We ran r2SCAN on Ge<sub>3</sub>N<sub>4</sub> (germanium(IV) nitride) (No. 176) (β-Si3N4-type structure, in tension along [10-10], other stresses relaxed) and found that its smallest Christoffel matrix eigenvalue ρv² over all directions at 20% tensile strain is 29.5 GPa.